{"formula": "underdense amorphous InGaZnO4 of density 4.75 g/cm³", "case": "In atom (bonded to 4 O; to 5 O without the defect; 2.62 Å from the defect) at an O vacancy holding one H (charge -1; as H on metal; the missing O was bonded to 3 In; nearest metals In at 2.0 Å, In at 2.6 Å, In at 2.9 Å, Zn at 3.1 Å and In at 3.6 Å)", "xc": "LAK on r2SCAN geometries", "remark": "such values missed their lab check, which had only other elements; a learned potential made the glass; metals trap two of the electrons, and in HSE06 such forms are almost never as stable as charge +1", "¹¹⁵In NQCC (C_Q) [MHz]": 496}
{"formula": "amorphous In-Ga-Zn oxide (In:Ga:Zn = 2:2:1)", "case": "In atom (bonded to 6 O at 2.06 to 2.43 Å), defect-free, quenched sample 6", "xc": "HSE06 on r2SCAN geometries", "remark": "such values missed their lab check, which had only other elements; a learned potential made the glass", "¹¹⁵In NQCC (C_Q) [MHz]": -292}
{"formula": "indium gallium oxide (amorphous, 3 In per 1 Ga)", "case": "In atom (bonded to 5 O; 3.72 Å from the defect) at an O vacancy holding one H (charge +1; as H on metal; the missing O was bonded to 4 In; nearest metals In at 2.1 Å, In at 2.2 Å, In at 2.3 Å, In at 3.0 Å and Ga at 3.3 Å)", "xc": "LAK on r2SCAN geometries", "remark": "such values missed their lab check, which had only other elements; a learned potential made the glass", "¹¹⁵In NQCC (C_Q) [MHz]": -226}
{"formula": "a-InGaZnO (In:Ga:Zn = 4:1:1)", "case": "In atom (bonded to 6 O; 2.16 Å from the defect) at an O vacancy (charge +2; the missing O was bonded to 2 In and 1 Ga; nearest metals In at 2.1 Å, In at 2.2 Å, Ga at 2.2 Å, In at 3.2 Å and In at 3.9 Å)", "xc": "LAK on r2SCAN geometries", "remark": "such values missed their lab check, which had only other elements; a learned potential made the glass", "¹¹⁵In NQCC (C_Q) [MHz]": 202}
{"formula": "a-InGaZnO (In:Ga:Zn = 4:2:3)", "case": "In atom (bonded to 5 O; 3.93 Å from the defect) at an O vacancy holding one H (charge +1; as H on metal; the missing O was bonded to 1 In, 1 Ga and 2 Zn; nearest metals Ga at 1.7 Å, Zn at 2.1 Å, In at 2.5 Å, Zn at 2.8 Å and Zn at 3.5 Å)", "xc": "r²SCAN", "remark": "such values missed their lab check, which had only other elements; a learned potential made the glass", "¹¹⁵In NQCC (C_Q) [MHz]": -223, "asymmetry parameter η of the electric field gradient tensor": 0.75}
{"formula": "a-In2O3", "case": "In atom (bonded to 5 O; 3.75 Å from the defect) at interstitial H (charge -1; as a hydroxyl; nearest metals In at 2.7 Å, In at 2.9 Å, In at 2.9 Å, In at 3.0 Å and In at 3.2 Å)", "xc": "HSE06 on r2SCAN geometries", "remark": "such values missed their lab check, which had only other elements; a learned potential made the glass; the structure isn't a minimum in HSE06; it may ionize in a larger cell; metals trap two of the electrons, and in HSE06 such forms are almost never as stable as charge +1; includes a lasting rearrangement of the glass", "¹¹⁵In NQCC (C_Q) [MHz]": -174}
{"formula": "indium gallium oxide (amorphous, 1 In per 2 Ga)", "case": "In atom (bonded to 6 O; 3.80 Å from the defect) at an O vacancy (charge 0; the missing O was bonded to 1 In and 2 Ga; nearest metals Ga at 1.4 Å, Ga at 2.0 Å, In at 2.1 Å, Ga at 3.4 Å and Ga at 3.4 Å)", "xc": "r²SCAN", "remark": "such values missed their lab check, which had only other elements; a learned potential made the glass", "¹¹⁵In NQCC (C_Q) [MHz]": -311, "asymmetry parameter η of the electric field gradient tensor": 0.62}
{"formula": "a-InGaZnO (In:Ga:Zn = 3:1:2)", "case": "In atom (bonded to 6 O; 3.74 Å from the defect) at an O vacancy (charge 0; the missing O was bonded to 1 In, 2 Ga and 1 Zn; nearest metals In at 1.7 Å, Ga at 2.0 Å, Zn at 2.1 Å, Ga at 2.2 Å and In at 3.7 Å)", "xc": "LAK on r2SCAN geometries", "remark": "such values missed their lab check, which had only other elements; a learned potential made the glass; it may ionize in a larger cell; the sign means little, as η is near 1", "¹¹⁵In NQCC (C_Q) [MHz]": 112}